DFT results

crystal  theory  remark  result
amorphous Pb50Ti26La14W10 oxide  r2SCAN with HSE06's shift  a learned potential made the glass  calculated Tauc gap 3.63 eV; refractive index n at λ = 633 nm 2.246
amorphous MgO/In$_2$O$_3$-doped ZnO (8.6 mol% MgO and 7 mol% In$_2$O$_3$)  r2SCAN  a learned potential made the glass  static dielectric constant 11.6
amorphous Y$_{0.55}$Hf$_{0.45}$O$_x$N$_y$ (N/(N+O) = 0.27)  r2SCAN  a learned potential made the glass  static dielectric constant 20.3
amorphous Hf$_{0.58}$La$_{0.42}$O$_x$N$_y$ (N/(N+O) = 0.09)  r2SCAN with HSE06's shift  a learned potential made the glass  calculated Tauc gap 4.30 eV; refractive index n at λ = 633 nm 2.137
amorphous Ge32Se35Te33  r2SCAN with HSE06's shift  a learned potential made the glass  refractive index n at λ = 1550 nm 3.187
amorphous In$_{0.81}$Sn$_{0.19}$O$_{1.595}$  r2SCAN+rVV10  a learned potential made the glass  material density 6.818 g cm⁻³; Young's modulus E 107 GPa; mean cationic coordination number ⟨CN⟩ 5.66; average nearest-neighbor bond length 2.141 angstrom; per-atom formation energy -1.78 eV per atom
amorphous SiO$_2$-La$_2$O$_3$-B$_2$O$_3$ (18.6 mol% La$_2$O$_3$ and 9.6 mol% B$_2$O$_3$, balance SiO$_2$)  r2SCAN+rVV10  a learned potential made the glass  material density 3.791 g cm⁻³; Young's modulus E 68.2 GPa; mean cationic coordination number ⟨CN⟩ 4.83; average nearest-neighbor bond length 2.008 angstrom; per-atom formation energy -3.16 eV per atom
amorphous HfO$_2$-ZrO$_2$-La$_2$O$_3$-MgO (32.4 mol% ZrO$_2$, 13.4 mol% MgO and 11.7 mol% La$_2$O$_3$, balance HfO$_2$)  r2SCAN with HSE06's shift  a learned potential made the glass  calculated Tauc gap 5.34 eV; refractive index n at λ = 633 nm 2.076
amorphous Hf$_{0.68}$Si$_{0.32}$O$_2$  r2SCAN  a learned potential made the glass  static dielectric constant 13.1
amorphous Te$_{41.2}$Se$_{33.8}$Si$_{20}$Ge$_5$  a learned potential  -  mass density ρ$_m$ 4.152 g cm⁻³; atomic density 28.24 atoms/nm³; ⟨CN⟩ 2.538
amorphous Ta$_2$O$_5$-doped SiO$_2$ (17 mol% Ta$_2$O$_5$)  HSE06  a learned potential made the glass  calculated E$_g$ including tail states 5.34 eV
amorphous In$_2$O$_3$-Ga$_2$O$_3$-ZnO-SnO$_2$ (30.8 mol% ZnO, 18.5 mol% Ga$_2$O$_3$ and 15.4 mol% SnO$_2$, balance In$_2$O$_3$)  r2SCAN with HSE06's shift  a learned potential made the glass  refractive index n at λ = 633 nm 2.055
amorphous Se$_{35}$Ge$_{28}$As$_{23}$Te$_{14}$  r2SCAN with HSE06's shift  a learned potential made the glass; this method failed a lab check: Tauc gap, between like materials  calculated Tauc gap 0.995 eV
amorphous Se$_{57}$Sb$_{20}$Te$_{15}$Ge$_8$  r2SCAN with HSE06's shift  a learned potential made the glass  refractive index n at λ = 1550 nm 3.193
amorphous In$_{0.57}$Ga$_{0.28}$Sn$_{0.15}$O$_{1.575}$  r2SCAN with HSE06's shift  a learned potential made the glass  refractive index n at λ = 633 nm 2.068
amorphous S$_{54}$Ge$_{27}$Ga$_{19}$  r2SCAN with HSE06's shift  a learned potential made the glass  refractive index n at λ = 1550 nm 2.689
amorphous In$_2$O$_3$-MgO-SnO$_2$ (26.8 mol% MgO and 15.7 mol% SnO$_2$, balance In$_2$O$_3$)  r2SCAN  a learned potential made the glass  static dielectric constant 14.1
amorphous Ta$_2$O$_5$-doped SiO$_2$ (21.2 mol% Ta$_2$O$_5$)  r2SCAN  a learned potential made the glass  calculated E$_g$ including tail states 4.16 eV
amorphous SnO$_2$-In$_2$O$_3$-SiO$_2$-WO$_3$ (19.9 mol% SiO$_2$, 19.9 mol% WO$_3$ and 10.5 mol% In$_2$O$_3$, balance SnO$_2$)  r2SCAN+rVV10  a learned potential made the glass  material density 5.951 g cm⁻³; Young's modulus E 97.5 GPa; mean cationic coordination number ⟨CN⟩ 5.34; average nearest-neighbor bond length 1.982 angstrom; per-atom formation energy -2.05 eV per atom
amorphous Al$_{0.61}$Mg$_{0.39}$O$_x$N$_y$ (N/(N+O) = 0.47)  r2SCAN+rVV10  a learned potential made the glass  material density 2.956 g cm⁻³; Young's modulus E 163 GPa; mean cationic coordination number ⟨CN⟩ 4.24; average nearest-neighbor bond length 1.939 angstrom; per-atom formation energy -2.16 eV per atom
amorphous Sn46Mg21Ga18In15 oxide  r2SCAN with HSE06's shift  a learned potential made the glass  refractive index n at λ = 633 nm 1.974
amorphous Ge$_{30}$Se$_{26}$S$_{23}$Sb$_{21}$  r2SCAN+rVV10  a learned potential made the glass  material density 4.544 g cm⁻³; Young's modulus E 26.7 GPa; CN_avg 2.84; average nearest-neighbor bond length 2.497 angstrom; per-atom formation energy -0.127 eV per atom
amorphous TiO$_2$-ZrO$_2$-Ta$_2$O$_5$ (40.7 mol% ZrO$_2$ and 13 mol% Ta$_2$O$_5$, balance TiO$_2$)  r2SCAN  a learned potential made the glass  static dielectric constant 24.3
amorphous Al74Si18B8 oxynitride with 34% N  r2SCAN  a learned potential made the glass  static dielectric constant 8.53
amorphous Si$_{0.74}$Al$_{0.26}$O$_x$N$_y$ (N/(N+O) = 0.37)  r2SCAN with HSE06's shift  a learned potential made the glass  calculated Tauc gap 5.43 eV; refractive index n at λ = 633 nm 1.751
amorphous Hf$_{0.57}$Al$_{0.43}$O$_x$N$_y$ (N/(N+O) = 0.5)  r2SCAN  a learned potential made the glass  static dielectric constant 18.1
amorphous Hf$_{0.75}$Al$_{0.25}$O$_x$N$_y$ (N/(N+O) = 0.3)  r2SCAN+rVV10  a learned potential made the glass  material density 8.532 g cm⁻³; Young's modulus E 165 GPa; mean cationic coordination number ⟨CN⟩ 5.62; average nearest-neighbor bond length 2.063 angstrom; per-atom formation energy -2.96 eV per atom
amorphous Si$_{0.81}$Zr$_{0.19}$O$_x$N$_y$ (N/(N+O) = 0.65)  r2SCAN with HSE06's shift  a learned potential made the glass  calculated Tauc gap 3.62 eV; refractive index n at λ = 633 nm 2.005
amorphous In$_{0.73}$Zn$_{0.27}$O$_{1.365}$  r2SCAN with HSE06's shift  a learned potential made the glass  refractive index n at λ = 633 nm 2.158
amorphous SiO$_2$-MgO (26 mol% MgO, balance SiO$_2$)  HSE06  a learned potential made the glass  calculated E$_g$ including tail states 5.47 eV
amorphous Se$_{87}$As$_{13}$  r2SCAN+rVV10  a learned potential made the glass  material density 4.272 g cm⁻³; Young's modulus E 13.0 GPa; CN_avg 2.13; average nearest-neighbor bond length 2.382 angstrom; per-atom formation energy 0.0554 eV per atom
amorphous Y$_2$O$_3$-doped ZrO$_2$ (3.6 mol% Y$_2$O$_3$)  r2SCAN  a learned potential made the glass  static dielectric constant 25.2